Calculated properties

DFT (PBEsol) gives FeCoNi2 (P4/mmm) a magnetic moment of 1.39 μB/atom.

HISS gives RbAuH2I4 (I222) a calculated energy band gap of 3.64 eV.

DFT (PBEsol) gives In<sub>2</sub>Al<sub>3</sub>P<sub>4</sub>As (No. 160) a lowest optical phonon frequency at Γ (imaginary shown as negative) of 39.74 1/cm.

DFT-LDA predicts that ScInS<sub>2</sub> (No. 194) (remark: doubtful: it includes the strain energy of another functional's geometry) has a heat of formation of -1.42 eV/atom.

r2SCAN meta-GGA predicts that SrCa<sub>2</sub>SSe<sub>2</sub> (No. 71) ((001) biaxial strain, ε = -3.6%) has a calculated direct band gap of 2.852 eV.

When MnAu2 (CaC2 type, I4/mmm) is measured, the ordered moment is 3 μB (for Mn). r2SCAN meta-GGA predicts that MnAu<sub>2</sub> (No. 71) has a density of states within about 0.2 eV of the Fermi energy of 0.321 states/eV per atom, a mean carrier speed at the Fermi energy of 8.696 10⁵ m/s, a spin polarization near the Fermi level of -14.38 % and a largest on-site spin moment of 4.218 Bohr magnetons.

DFT (PBEsol) predicts that NaSrAs (No. 216) has a G<sub>Hill</sub> of 17.52 GPa, an E<sub>VRH</sub> of 44.35 GPa, an elastic modulus C<sub>11</sub> of 61.24 GPa, an elastic modulus C<sub>12</sub> of 16.71 GPa and an elastic modulus C<sub>44</sub> of 14.92 GPa.

r2SCAN+SOC gives Ti<sub>3</sub>Sn<sub>2</sub>S<sub>5</sub>Se<sub>5</sub> (No. 156) (at 2 GPa) a calculated energy band gap of 0.00 eV.

SevenNet-0 (machine-learned potential) predicts that Mg2PtSn (P63/mmc) has an incompressibility of 98 GPa.

DFT (PBEsol) predicts that TiTaNb<sub>2</sub> (No. 225) (with the lattice vectors of TiTaMo<sub>2</sub>) has a lowest optical phonon frequency at Γ (imaginary shown as negative) of 161.3 1/cm.

MACE-MPA-0 (machine-learned potential) gives Ca<sub>2</sub>RhPdGa (No. 44) (remark: without LO-TO splitting) a highest optical phonon frequency at Γ of 207 1/cm.

r2SCAN meta-GGA gives Au4AgIn (C2/m) a shortest Ag–X distance (X in the first shell) of 2.907 Å and a longest Ag–X distance (X = first-shell neighbor) of 3.020 Å.

HSE06 hybrid DFT predicts that RhPtNi<sub>2</sub>Ge<sub>2</sub> (No. 99) has a calculated energy band gap of 0.00 eV.

r2SCAN meta-GGA gives MgHg<sub>3</sub>SeTe<sub>3</sub> (No. 160) ((0001) biaxial strain, ε = +0.8%) a lowest optical phonon frequency at Γ (imaginary shown as negative) of 15.99 1/cm.

r2SCAN meta-GGA gives CoAl4 (I4/mmm) (+3.38% shear strain between [110] and [001]) a bulk resistivity at room temperature of 8.2 μΩ cm.

rVV10 gives ordered CaGa<sub>0.5</sub>Al<sub>0.5</sub> (No. 160) a density of states within about 0.2 eV of the Fermi energy of 0.634 states/eV per atom and a mean carrier speed at the Fermi energy of 3.783 10⁵ m/s.

rMS-RPBEl gives VPb<sub>2</sub>Br<sub>6</sub> (No. 12) (remark: doubtful: it includes the strain energy of another functional's geometry) a heat of formation of -0.84 eV/atom.

DFT (PBEsol) predicts that Cs<sub>2</sub>Sn<sub>2</sub>Cl<sub>5</sub>I (No. 38) ((001) biaxial strain, ε = -1%) has a mean atomic volume of 35.2 Å^3/atom.

DFT (PBEsol) gives Sr<sub>2</sub>CaMgZn<sub>2</sub>N<sub>4</sub> (No. 38) (remark: doubtful: the cell and its end members may not have kept one structure) a ΔH<sub>mix</sub> relative to SrCaZnN<sub>2</sub> (I4mm) and SrMgZnN<sub>2</sub> (I4mm) of 4.578 meV/atom.

r2SCAN meta-GGA predicts that Mg<sub>2</sub>Hf<sub>3</sub>GeO<sub>10</sub> (No. 8) has a highest Γ-point phonon frequency of the simulation cell of 767.1 1/cm and a ΔH<sub>mix</sub> relative to MgGe<sub>2</sub>O<sub>5</sub> (Cmcm) and MgHf<sub>2</sub>O<sub>5</sub> (Cmcm) of 29.20 meV/atom.

MACE-MPA-0 (machine-learned potential) predicts that Sc<sub>2</sub>HfAu (No. 123) has a mean atomic volume of 21.3 Å^3/atom.

r2SCAN meta-GGA gives Ti<sub>4</sub>ZnAlN<sub>2</sub> (No. 187) a bulk resistivity at room temperature of 44.3 μΩ cm.

In experiments on unstrained ZnO (P63mc), the thermal conductivity is 54 W/(m K) (single crystal, along c, 300 K). In experiments on unstrained ZnO (wurtzite, P63mc), the thermal conductivity is 0.54 W/(cm K) (approximate value) and the thermal conductivity is 60 W/(m K) (in the basal plane). r2SCAN meta-GGA gives rock-salt zinc monoxide (uniaxial [001] strain of +0.75%) a direction-averaged lattice contribution to the thermal conductivity at 300 K of 10.66 W/m-K, an in-plane (⊥ c) lattice thermal conductivity at 300 K of 11.26 W/m-K, a c-axis κ<sub>lat</sub> at 300 K of 9.446 W/m-K and an average lattice thermal conductivity of the isotopically pure crystal at 300 K of 10.80 W/m-K.

r2SCAN+D3(BJ) gives B2ClBr5 (Pm) (at 4 GPa) a lowest optical phonon frequency at Γ (imaginary shown as negative) of 54.58 1/cm.

HSEsol predicts that SrNiAuZn2 (Cmcm) has an incompressibility of 77 GPa.

r2SCAN meta-GGA gives Cd2Si2P3Sb (C2) (remark: doubtful) a ⟨ε<sub>∞</sub>⟩ of 10.95 and a polarization-averaged long-wavelength refractive index of 3.310.

MACE-MPA-0 (machine-learned potential) predicts that SrCa<sub>3</sub>Sn<sub>2</sub>O<sub>8</sub> (No. 6) has a lowest optical phonon frequency at Γ (imaginary shown as negative) of 94.06 1/cm.

PET-OMAD-S (machine-learned potential) predicts that Ca<sub>2</sub>ScSe<sub>3</sub> (No. 71) has a G<sub>Hill</sub> of 36.98 GPa, an E<sub>VRH</sub> of 91.79 GPa, a Hill-averaged Poisson ratio of 0.241, a longitudinal wave speed c<sub>L</sub> in a polycrystal of 4.977 km s⁻¹, a v<sub>t</sub> (polycrystal) of 2.907 km s⁻¹ and a θ<sub>D</sub> from elastic constants of 338.0 K.

HISS predicts that Cd<sub>3</sub>Hg<sub>2</sub>SSe<sub>4</sub> (No. 160) has a mean atomic volume of 27.9 Å^3/atom.

r2SCAN meta-GGA gives Hf<sub>5</sub>Cr (No. 65) (with the lattice vectors of Ti<sub>5</sub>Cr) a lowest optical phonon frequency at Γ (imaginary shown as negative) of -84.86 1/cm.

HSE06+D3 gives Li2TiI6 (R-3) (on the lattice of Li2HfI6) a lowest optical phonon frequency at Γ (imaginary shown as negative) of 42.88 1/cm.

HSE06 hybrid DFT predicts that lithium hexafluorotantalate (No. 225) has an a-axis length of 7.868 Å, a D<sub>calc</sub> of 4.117 g cm⁻³ and a mean nearest-neighbour distance of 1.920 Å.